Task: estimate the LAK + a wind-force scattering model result for the jump of one host Al atom into a neighboring Al vacancy in Al3Ti (I4/mmm) (2.87 Å jump with fractional vector 0, -0.5, -0.25, from the 2b Al site to the 4d Al site, D022 structure) (remark: the same calculation in r2SCAN missed its lab check; the scattering model may not suit this case; its sign is often wrong in transition metals).
Answer: wind effective charge–resistivity product K for current along the hop direction (negative if the atom is pushed with the electrons) -273 micro-ohm cm

Q: What does optB88-vdW on rev-vdW-DF2 geometries give for an ordered monolayer of the sulfonic acid C4H10O3S (R-SO3H → RSO3* + H*, R = butyl, H* on a surface anion) on bare monoclinic WO<sub>3</sub>(001) substrate (remark: this kind of calculation missed its lab check; at one density or more, protons moved, so the layer isn't quite the equation's product)?
A: The energetically most favourable coverage on a per-molecule basis, of 1.84 and 3.69 is 1.84 molecules/nm².

Q: What does LC-ωPBE-D3(BJ)/SMD//B3LYP-D4 give for the aqueous oxidation of the Si-Si bond of SiH2(OH)-SiH2OH (a cluster model of silicon) by peracetic acid (3 further explicit waters, etchant at 1 mol/L, multistep oxidation) (remark: this method missed its lab check; the change with temperature is unreliable)?
A: The log10 of the reaction rate per bond in 1/s from the Eyring equation at 80 °C with 1 M etchant is -1.8.

Q: What does BEEF-vdW on rev-vdW-DF2 geometries give for an ordered monolayer of the phosphonic acid C12H27O3P (R-PO(OH)2 → RPO3H* + ½ H2, R = dodecyl) on unmodified tungsten (110) (remark: this kind of calculation missed its lab check)?
A: The surface coverage that minimizes the energy per molecule (out of 3.54, 4.04 and 4.72) is 4.72 molecules/nm².

Task: estimate the transition-state theory on ωB97M-V//r2SCAN+rVV10 result for the reaction O-H* + HfCp(OMe)3 → O-Hf(OMe)3* + CpH (HfCp(OMe)3 = (cyclopentadienyl)trimethoxohafnium) on methyl-terminated amorphous SiO<sub>2</sub> with residual OH (2.8 Si-CH<sub>3</sub> and 1.4 OH per nm²), a model of SiOCH (supercell area 1.45 nm², p<sub>gas</sub> = 10 Pa) (remark: r2SCAN+rVV10 missed its lab check on sticking probabilities; one patch of a glass that a learned potential made; the slab may have a lower form; with estimated vibrations).
Answer: log10 of the net rate per site in s⁻¹ at 150 °C, ignoring competing reactions -4.6, log10 of the net rate per site in s⁻¹ at 250 °C, ignoring competing reactions -4.6, log10 of the net rate per site in s⁻¹ at 350 °C, ignoring competing reactions -4.6 and log10 of the net rate per site in s⁻¹ at 450 °C, ignoring competing reactions -4.6

Task: estimate the one-shot HSE06 on r2SCAN+rVV10 orbitals and geometries result for a substrate-free ZrO<sub>2</sub> film 6 cation layers thick, cut parallel to the (001) plane of the antipolar Pbca crystal (indexing cell 10.1 × 5.3 × 5.1 Å, biaxial strain: +3%, adsorbates: none) (remark: not checked against measurements; the k-mesh can miss a band edge).
Answer: mean ionization potential (IP) of the top and bottom surfaces 8.72 eV, E<sub>ea</sub> averaged over the two sides 3.47 eV and calculated energy band gap (counting any surface states) 5.25 eV

Q: What does PBEsol ΔSCF on r2SCAN+rVV10 geometries give for a C atom (bonded to 3 H and O; one of 3 alike) of intact adsorbed Si(nPr)(OMe)3 on hydroxylated m-HfO<sub>2</sub>(-111) slab with 2.3 singly coordinated and 2.3 bridge-bonded OH groups per nm² of surface (at a coverage of 0.76/nm²) (remark: its lab check passed, but had no case like this)?
A: The binding energy E<sub>b</sub> of the carbon 1s level with respect to the vacuum level of the surface without adsorbates (calibrated to one measured line) is 291.20 eV.

Task: estimate the rev-vdW-DF2 on r2SCAN+rVV10 geometries result for one Cu atom on free-standing monolayer h-BN with a single B vacancy, at 6% biaxial tension (remark: the same calculation in r2SCAN+rVV10 missed its lab check).
Answer: binding strength at the deepest site, measured from the isolated atom (positive if bound) 6.58 eV, penetration transition-state energy vs. free atom -6.41 eV, energy of the lowest-energy site referenced to the adatom on the pristine sheet -6.11 eV and saddle-point energy for permeation through the sheet, relative to an adatom on the pristine sheet -5.95 eV

Task: estimate the DFT-r2SCAN result for a Ga atom (bonded to 4 O; 2.87 Å from the defect) at interstitial H (charge +1; as a hydroxyl; nearest metals Ga at 2.4 Å, Zn at 2.5 Å, Ga at 2.5 Å, Ga at 2.8 Å and In at 2.9 Å) in a-In–Ga–Zn–O with cation ratio In:Ga:Zn = 2:2:1 (remark: such values missed their lab check; a learned potential made the glass; includes a lasting rearrangement of the glass).
Answer: ⁷¹Ga quadrupole coupling constant (C_Q) 10.9 MHz and EFG asymmetry parameter η 0.75

Task: estimate the r2SCAN+rVV10 result for the etch step (*Si)SiCl3 + H(g) → *Si• + SiHCl3(g) (H• breaking the last Si-Si back bond; once the site has reacted with 2 Cl2) on Si<sub>0.5</sub>Ge<sub>0.5</sub>(100)-(2×1) with one Cl per dimer atom (1.22 nm² supercell) (remark: includes the strain of a crowded layer; one random arrangement of the alloy).
Answer: ZPE contribution to the adsorption energy of the unreacted adsorbed state 0.03 eV

Task: estimate the a collision-limit estimate on CCSD(T)//PBE0-D3(BJ) result for the gas-phase reaction SeMe(NCO) → SeMe + NCO (remark: not checked against measurements).
Answer: maximum possible log10 k∞ at 200 °C, k∞ in s⁻¹ -10.1, maximum possible log10 k∞ at 300 °C, k∞ in s⁻¹ -5.2 and maximum possible log10 k∞ at 400 °C, k∞ in s⁻¹ -1.8

Task: estimate the LAK on r2SCAN geometries result for a Zn atom (bonded to 4 O; 3.68 Å from the defect) at an O vacancy (charge +2; the missing O was bonded to 2 In, 1 Ga and 1 Zn; nearest metals Zn at 2.0 Å, In at 2.4 Å, Ga at 2.6 Å, In at 2.8 Å and Zn at 3.2 Å) in InGaZnO<sub>4</sub> quenched into the amorphous state at 3 K ps⁻¹ (remark: such values missed their lab check; a learned potential made the glass).
Answer: ⁶⁷Zn C_Q -20.7 MHz

Task: estimate the DFT-r2SCAN result for the C40 NbSi2(0001) / 7 atomic planes of Ta-terminated rock-salt TaN(111) / C40 NbSi2(0001) junction (stack listed bottom to top, 3:7:3 surface unit cells, maximum strain 0.6%, twist between close-packed rows of successive crystals 17° then 17°) (remark: this method missed its lab check; an idealized interface; it has moments that may be an artifact).
Answer: work of adhesion at the upper TaN/NbSi<sub>2</sub> interface 4.62 J m-2

Q: What does harmonic transition-state theory on optB88-vdW//rev-vdW-DF2 give for *CH<sub>3</sub>CH<sub>2</sub>CH<sub>2</sub>CH<sub>2</sub> → *CH<sub>3</sub>CH<sub>2</sub>CH<sub>2</sub>CH + *H over Ru(0001) (remark: the same calculation in rev-vdW-DF2 missed its lab check on barriers)?
A: The log10 of the forward rate coefficient in s⁻¹ at 200 °C is 10.0, the log10 of the forward rate coefficient in s⁻¹ at 300 °C is 10.5, the log10 of the forward rate coefficient in s⁻¹ at 400 °C is 10.8 and the log10 of the site-normalized backward rate constant in s⁻¹ at unit coverages, 300 °C is 6.6.

Q: What does transition-state theory on optB88-vdW//r2SCAN+rVV10 give for HfCl4 adsorbed on a full inhibitor layer of butanethiol (bound by BuSH → C4H9S* + ½ H2; 5.6 per nm²) on TiN (100), bare (surface cell area 1.78 nm²) (remark: not checked against measurements; the reference layer relaxed to a lower form; with estimated vibrations)?
A: The log10 k<sub>des</sub> (k<sub>des</sub> in s⁻¹) for desorption of the intact molecule at 150 °C is 12.6.

Q: What does ωB97M-V//ωB97X-D3(BJ) give for the gas-phase ion-pair formation e⁻ + Si(OtBu) → Si⁻ + OtBu⁺ (rearranged) + e⁻ (remark: not checked against measurements)?
A: The thermodynamic threshold (T = 0 K) is 9.17 eV.